Crystal, Space group, System, measured, Method, Remark, Result
Ga2SiTe, P-4m2, carriers: electrons, -, "a thermal average over PBEsol's bands (fitted to HSE06's, with spin-orbit coupling)", -, electron conductivity mass m*_c from the HSE06 band structure 0.333 m0
ordered Mg0.75Cd0.25S, No. 215, -, -, "derived from AMSET without the carriers' screening of phonons (r²SCAN's bands fitted to HSE06's, with spin-orbit coupling), and from the phonons' Boltzmann equation (r²SCAN)", -, "dimensionless figure of merit at 900 K, optimized over hole concentration, with the phonon thermal conductivity scaled from 300 K 0.212"
Cs3OsO4, Pnma, -, -, r2SCAN, -, crystal density 5.79 g/cm³; decomposition energy (negative if stable) -8 meV per atom; E_coh per atom 4.19 eV atom⁻¹
Ruddlesden–Popper Ba3Sn2O7, -, -, -, DD-r²SCANH with spin-orbit coupling, -, theoretical electronic band gap 4.65 eV
chalcopyrite ZnSiAs2, No. 122, -, -, an optimally tuned hybrid (PBE-based), -, tuned SR EXX fraction 26.5 %; quadratic spread of the Wannier function used to tune the functional 3.25 Å²
PbTe2, I4/mcm, -, -, "r²SCAN, harmonic", -, "lowest zone-center optical phonon frequency from r2SCAN (imaginary modes shown as negative) -14 cm^-1; r2SCAN wavenumber of the highest optical mode at Γ excluding the non-analytical term 180 cm^-1; softest cell-doubling zone-boundary phonon in r2SCAN (imaginary frequencies given as negative) -26 cm^-1; max. imag. phonon freq. (r2SCAN, listed as negative, 0 if none) -26 cm^-1; highest lattice vibrational frequency from the r2SCAN meta-GGA 180 cm^-1"
Li2CuSb, No. 216, -, -, r²SCAN+rVV10, -, "aa component of the lattice thermal conductivity tensor at 300 K (BTE with r2SCAN force constants) 4.44 W/m·K; component of the lattice thermal conductivity tensor along b at 300 K (DFT-r2SCAN, BTE) 4.44 W/m·K; c-axis lattice thermal conductivity at 300 K from the Boltzmann transport equation with r2SCAN 4.44 W/m·K; MFP below which phonons contribute 50% of κ_lat at 300 K (r²SCAN, BTE) 12.5 nm; direction-averaged phonon thermal conductivity of the isotopically pure crystal at 300 K from the Boltzmann transport equation with r2SCAN 4.49 W/m·K; four-phonon (4ph) share of scattering among the phonons responsible for heat transport at 300 K from the Peierls–Boltzmann equation in r2SCAN 25.1 %"
Ga5P3Te3, Pmm2, -, -, r2SCAN, -, shear modulus 37 GPa; Young's modulus (Y) 90 GPa
Ba3SiO5, No. 140, "gap: HSE06, wavelength: 589, thickness: 500", -, "r²SCAN with independent particles and HSE06's gap, at 589 nm", -, refractive index n at 589 nm (below the direct band gap) 1.87; birefringence at 589 nm (if below the direct band gap) 0.009
Y4ZnGa3, No. 44, -, -, r2SCAN, -, average volume per atom 23.8 A^3/atom
SrCu2As2, No. 139, -, -, r2SCAN, -, formation energy per atom -0.60 eV atom⁻¹
Li5Fe5Cr2O12, No. 5, -, -, "r²SCAN+U, with HSE06's ε∞", -, low-frequency dielectric constant 20.0
Ba2SmInSe5, No. 36, -, -, derived from perturbation theory for the dielectric response (r²SCAN), -, largest principal refractive index 2.55; ⟨Z*⟩(In) 2.78 e
Rb2InGe4As7, No. 8, non-spin-polarized, -, r²SCAN+rVV10, -, average volume per atom 27.5 A^3/atom
Bi4O7, No. 2, -, -, HSE06, -, "lattice contribution to the a-axis thermal conductivity at 300 K (HSE06 + BTE) 0.91 W/m·K; bb component of the lattice thermal conductivity tensor at 300 K (BTE with HSE06 force constants) 0.79 W/m·K; HSE06 lattice thermal conductivity κ_lat in the c direction at 300 K from the phonon Boltzmann equation 1.30 W/m·K; thermal-conductivity-weighted median phonon mean free path at 300 K from HSE06 BTE calculations 1.7 nm; mean lattice contribution to the thermal conductivity at 300 K with all elements monoisotopic (Boltzmann equation, HSE06) 1.00 W/m·K; proportion of heat-carrying phonon scattering due to 4-phonon interactions at 300 K (Peierls-Boltzmann equation, HSE06 hybrid functional) 26.8 %"
Y3ZnS2, No. 63, spin-orbit: if heavy, -, r2SCAN, -, "ω_ln 12.4 meV; clean-limit London penetration depth (r2SCAN, with any spin-orbit correction) 68 nm; coherence length ξ of the defect-free superconductor from r2SCAN, with any correction for spin-orbit interaction 274 nm; superconducting gap variation across the Fermi surface (r2SCAN, SOC-corrected where applicable) 52 %; λ⟨ω²⟩ (r2SCAN, with any SOC correction) 138 meV²"
Y3ZrO, Pm-3m, -, -, r2SCAN, -, formation energy per atom -1.16 eV atom⁻¹
RbAlS3, No. 9, -, -, r2SCAN, -, formation energy per atom -1.18 eV atom⁻¹
2H-MoS2, -, -, -, HSE06, -, HSE06 Fermi surface complexity factor for electrons 14.0; HSE06 electron effective mass along the lightest direction 0.46 m0; HSE06 electron effective mass along the heaviest direction 2.64 m0; smallest HSE06-calculated vertical energy difference between the electron band and the next band near the CB edge 0.00 eV; assured HSE06 conduction-band complexity factor 6.2; assured HSE06 electron DOS effective mass 2.17 m0
NaCd2Bi2, P4/nmm, -, -, "Meep, on r²SCAN+rVV10", -, wire-grid extinction ratio (ER) at λ = 193 nm 4.9 dB; TM transmittance of the wire-grid polarizer at 193 nm 25 %
Ba8V7O22, No. 166, -, -, r²SCAN+U, without LO-TO splitting, top zone-centre optical mode 930 cm^-1
LiFeP, No. 129, -, -, rev-vdW-DF2, -, crystal density 3.97 g/cm³; decomposition energy (negative if stable) -35 meV per atom; total DOS at the Fermi energy 0.52 per eV per atom
Fe2CoB2, P4/mbm, -, -, r2SCAN, -, "energy width of the hyperbolic regime 0.00 eV; C*_ab 0.0; lightness index L* 77; redness (a*) 0.00; CIELAB b* 0.0; principal plasma energy ratio ħω_p,mid/ħω_p,max 0.76"
ZnCrO4, No. 63, "(112) slab, non-spin-polarized", -, r2SCAN, -, surface energy γ 0.45 J/m^2
MgHg2Se2S, Cmc21, -, -, r2SCAN, -, optical dielectric constant calculated with r2SCAN 7.25
HfTaN, No. 129, -, -, "the Boltzmann equation for a metal (on r²SCAN's electron-phonon coupling, with PBEsol's spin-orbit correction)", -, "conduction-electron mean free path at 300 K calculated with r2SCAN plus any correction for spin-orbit interaction 5.1 nm; resistivity due to electron-phonon scattering at 300 K 29.37 μΩ·cm; ρ(300 K) for 8 nm × 8 nm wire (r2SCAN, SOC-corrected where applicable) 44.1 μΩ·cm; electron Drude lifetime τ_D at T = 300 K from r2SCAN, with spin–orbit correction if any 7.2 fs; r2SCAN electrical resistivity anisotropy ratio (max/min, including any SOC correction) 1.27; ρ_ph(300 K) along the best-conducting direction (r2SCAN, SOC-corrected where applicable) 27.28 μΩ·cm"
La3BiO6, No. 14, temperature: 300, -, "Boltzmann equation in PET-MAD, on a structure that the potential relaxed and DFT didn't", -, "proportion of lattice thermal conductivity due to interband phonon tunnelling at 300 K (Boltzmann transport, machine-learned interatomic potential) 49.24 %; τ_4ph⁻¹/τ_tot⁻¹ for heat-carrying phonons at T = 300 K (machine-learned potential, Boltzmann equation) 6.4 %; κ-weighted median phonon MFP (MLIP, BTE, 300 K) 1.6 nm; a-axis lattice thermal conductivity at 300 K (BTE, machine-learned potential) 0.79 W/m·K; lattice thermal conductivity κ_b at 300 K from BTE calculations with an ML potential 0.93 W/m·K; κ_L,c(300 K) from MLIP + phonon BTE 1.01 W/m·K"
Li4CoF7, No. 216, -, -, "HSE06, on the structure from r²SCAN+U, of the electrons alone, at long wavelengths", -, refractive index anisotropy (Δn) 0.013; refractive index n 1.406
La3NTe3, Pnma, "temperature: 300, mass of: Te, mass: 32.1", -, "Boltzmann equation in r²SCAN, with Te's mass set to 32.1", -, "relative coherence contribution to the lattice thermal conductivity at 300 K (BTE, r2SCAN, one element's mass changed) 10.88 %; four-phonon scattering fraction for heat-carrying modes at 300 K from the Boltzmann transport equation with r2SCAN and an altered atomic mass for one element 6.7 %; phonon mean free path at 50% cumulative lattice thermal conductivity at 300 K (BTE, r2SCAN, one element's mass changed) 24.5 nm; a-axis lattice thermal conductivity κ_lat at 300 K with mass substitution on one element (r2SCAN, phonon BTE) 0.97 W/m·K; κ_L along b at 300 K (r2SCAN, phonon BTE, modified mass for one element) 2.04 W/m·K; lattice thermal conductivity along the c axis at 300 K (BTE, r2SCAN, one element's mass modified) 0.96 W/m·K"
Ge3N4, P31c, -, Ge3N4 (phase not stated): formation enthalpy -65.3 kJ/mol (298 K), r2SCAN, -, formation energy per atom -0.14 eV atom⁻¹
Sc2RhAl, No. 225, (111) slab, -, r2SCAN, -, surface energy γ 1.30 J/m^2
BaCuScTe3, No. 63, -, -, strained cells' stresses (r²SCAN+rVV10), -, longitudinal elastic stiffness given to AMSET 79 GPa